Calculations on the activated complex of the insertion SiCl(CH₃)₃(g) + GeH₂(g) → CH₃Si(CH₃)₂GeH₂Cl(g) (singlet PES) with ωB97X-D3(BJ) yield a r_Si–Cl (breaking bond) of 2.40 Å, a Si-Cl Mayer bond order (breaking bond) of 0.57, a forming Si–Ge bond length of 2.61 Å, a Mayer bond order between the bond-forming Si and Ge atoms of 0.60, a forming Ge–Cl bond length of 2.37 Å and a Mayer bond order between the bond-forming Ge and Cl atoms of 0.59. With rev-vdW-DF2, we obtain for the Si₂H₆/CoSi(100) adsorption system (Co/Si-terminated, 3.4 CH₂CHCH₂/nm² preadsorbed) (slab area 1.17 × 10⁻¹⁴ cm² per cell) (remark: the layer rearranges into a higher form than its reference, and a lower one may exist; an adsorbed state may be short-lived; it may split as it lands) a q_ads (Bader) of -0.10 e, an adsorbate-induced work function change of 0.29 eV and a highest unscaled harmonic adsorbate frequency ω_max of 2145 cm^-1.